[r2SCAN] ordered Mg0.25Zn0.75Se (space group P-43m), palladium on the magnesium site, atomically ordered alloy (remark: this charge state isn't settled): d_min(Pd–Se), q = +1 = 2.51 angstrom, off-center distance of the Pd dopant, charge state +1 = 0.00 angstrom